Computed values

| formula | system | theory | remark | result |
|---|---|---|---|---|
| amorphous ternary oxide containing indium and zinc in a mole ratio of 5 to 1 | O atom (bonded to 4 In at 2.15 to 2.31 Å) (the lower in coupling of 2 such), melt-quench model no. 1, without defects | r²SCAN with semicore states | such values missed their lab check; a learned potential made the glass; the sign means little, as η is near 1 | quadrupole coupling C_Q of ¹⁷O 2.39 MHz |
| the aqueous cleavage of the Si-Br bond of SiH2(SiH3)-Br (a cluster model of silicon after a halogen's etch) by HF | 3 further explicit waters, etchant at 1 mol/L, an alternative to the lowest path found, direct path with no adduct | ωB97M-V/C-PCM//B3LYP-D4 | this method missed its lab check | Gibbs energy barrier at 25 °C (largest rise from the reactants or any minimum reached first) 32.1 kJ/mol |